Computed values

crystal; case; method; remark; result
(001)-oriented polar orthorhombic Hf₀.₅Zr₀.₅O₂ (space group Pca2_1) between short-circuited oxygen-terminated IrO₂(100) electrodes; 8 cation planes thick, ordered alloy, rutile IrO2 strained to fit the film, abrupt single-domain model, polarization counted from cubic fluorite, with 1/2 O removed and 1/2 F added for each outermost cation at its top interface; r²SCAN+rVV10; "not checked against measurements; an electrode reconstructed"; "difference in average electron barrier height of the two interfaces (polarization up minus down) 0.58 eV; energy asymmetry between the polar states, E(Pup) − E(P_down) 0.35 J/m²; top-contact voltage for zero energy difference between opposite polarizations, to linear order -0.52 V"
polar o-phase (Pca21) Hf₀.₅Zr₀.₅O₂(001) with RuAl(110) top and bottom contacts shorted together; 8 cation planes thick, ordered alloy, CsCl-type RuAl strained to fit the film, abrupt single-domain model, polarization counted from cubic fluorite, with 1 O removed for each outermost cation at its top interface; TASK on r²SCAN+rVV10 geometries; not checked against measurements; difference in average electron barrier height of the two interfaces (polarization up minus down) -0.89 eV
a shorted capacitor of polar (Pca21) Hf0.5Zr0.5O2 (001) between Mo(110) electrodes; 8 cation planes thick, ordered alloy, bcc Mo strained to fit the film, abrupt single-domain model, polarization counted from cubic fluorite, with Al in place of the metal of the electrode's first plane at its top interface; PBEsol on r²SCAN+rVV10 geometries; "not checked against measurements; an electrode reconstructed"; "difference in average electron barrier height of the two interfaces (polarization up minus down) -0.31 eV; energy asymmetry between the polar states, E(Pup) − E(P_down) 0.41 J/m²"
wurtzite-type AlN(0001) capacitor with Ti-terminated TiN(111) electrodes at zero bias; 8 cation planes thick, rock-salt TiN strained to fit the film, abrupt single-domain model, with 1/3 N removed for each outermost cation at its top interface; r²SCAN+rVV10; "not checked against measurements; sensitive to spin"; difference in average electron barrier height of the two interfaces (polarization up minus down) 0.17 eV
a shorted capacitor of wurtzite Al0.67Sc0.33N (0001) between Mo(110) electrodes; 8 cation planes thick, ordered alloy with zigzag chains of the rarer cation, bcc Mo strained to fit the film, abrupt single-domain model, with 1/3 N removed and 1/3 O added for each outermost cation at its top interface; PBEsol on r²SCAN+rVV10 geometries; not checked against measurements; "difference in average electron barrier height of the two interfaces (polarization up minus down) -0.29 eV; energy asymmetry between the polar states, E(Pup) − E(P_down) -0.29 J/m²"
short-circuited Rh(111)/Hf₀.₅Zr₀.₅O₂(111)/Rh(111) capacitor with the film in the ferroelectric Pca2_1 phase; 6 cation planes thick, ordered alloy, fcc Rh strained to fit the film, abrupt single-domain model, polarization counted from cubic fluorite, with 1/2 O removed for each outermost cation at its top interface; LDA on r²SCAN+rVV10 geometries; not checked against measurements; "difference in average electron barrier height of the two interfaces (polarization up minus down) -0.02 eV; energy asymmetry between the polar states, E(Pup) − E(P_down) 0.01 J/m²"
shorted MIM capacitor with a wurtzite AlN(0001) dielectric and Pt(111) electrodes; 8 cation planes thick, fcc Pt strained to fit the film, abrupt single-domain model, with 1/3 N added for each outermost cation at its top interface; PBEsol on r²SCAN+rVV10 geometries; "not checked against measurements; an electrode reconstructed"; "difference in average electron barrier height of the two interfaces (polarization up minus down) 0.20 eV; energy asymmetry between the polar states, E(Pup) − E(P_down) 0.14 J/m²"
(001)-oriented polar orthorhombic Hf₀.₅Zr₀.₅O₂ (space group Pca2_1) between short-circuited titanium-terminated TiN(111) electrodes; 8 cation planes thick, ordered alloy, rock-salt TiN strained to fit the film, abrupt single-domain model, polarization counted from cubic fluorite, with Y in place of all the outermost cations and 1/2 O removed for each outermost cation at its top interface; r²SCAN+rVV10; not checked against measurements; "difference in average electron barrier height of the two interfaces (polarization up minus down) -0.44 eV; energy asymmetry between the polar states, E(Pup) − E(P_down) -0.61 J/m²; top-contact voltage for zero energy difference between opposite polarizations, to linear order 0.72 V"
(001)-oriented polar orthorhombic Hf₀.₅Zr₀.₅O₂ (space group Pca2_1) between short-circuited oxygen-terminated RuO₂(100) electrodes; 8 cation planes thick, ordered alloy, rutile RuO2 strained to fit the film, abrupt single-domain model, polarization counted from cubic fluorite, with 1/2 H added for each outermost cation at its top interface; TASK on r²SCAN+rVV10 geometries; "not checked against measurements; an electrode reconstructed; sensitive to spin"; difference in average electron barrier height of the two interfaces (polarization up minus down) 0.39 eV
MFM capacitor at 0 V (ferroelectric: tetragonal P4mm PbTiO₃ (001), both electrodes: Pt (001)); film of 17 cation planes ending in PbO, fcc Pt taking the film's in-plane lattice, abrupt single-domain model, one complete Ba layer replacing the outermost cations at the top interface; TASK on r²SCAN+rVV10 geometries; "not checked against measurements; carriers spilled into the film in r2SCAN+rVV10, so barriers and fields reflect a pinned band edge, not the interface"; difference in average electron barrier height of the two interfaces (polarization up minus down) -0.79 eV
shorted metal-ferroelectric-metal structure of Pca2_1 ZrO₂(001) with W(110) as top and bottom electrodes; 8 cation planes thick, bcc W strained to fit the film, abrupt single-domain model, polarization counted from cubic fluorite, with 1/2 O removed for each outermost cation at its top interface; TASK on r²SCAN+rVV10 geometries; not checked against measurements; difference in average electron barrier height of the two interfaces (polarization up minus down) -0.23 eV